First-principles data

| crystal | case | functional | remark | result |
|---|---|---|---|---|
| Rb_i in amorphous InGaZnO₄ | +1 charge state, average over supercells | DFT-r2SCAN | a learned potential made the glass | Bader charge of Rb (at the start of migration) 0.83 e; net spin moment (at the start of migration) 0 μB; distance from Rb to its nearest atom (at the start of migration) 2.58 Å; strain energy of the glass (at the start of migration) 1.09 eV |
| an extra Rb atom in amorphous Si3N4 | charge +1, mean over cells | DFT-r2SCAN | a learned potential made the glass | Bader charge of Rb (at the transition state of migration) 0.74 e; net spin moment (at the transition state of migration) 0 μB; distance from Rb to its nearest atom (at the transition state of migration) 2.48 Å; strain energy of the glass (at the transition state of migration) 5.62 eV |